DFT results

Crystal & Symmetry & Method & max. long-lived d moment (PM state) [μB] & Maximum instantaneous local moment of a d shell [μB] & Effective mass enhancement \\
\hline
intermetallic TiPtAuCu & I$\bar{4}$m2, #119 & PBEsol+DMFT & 0.251 & 1.618 & 1.187 \\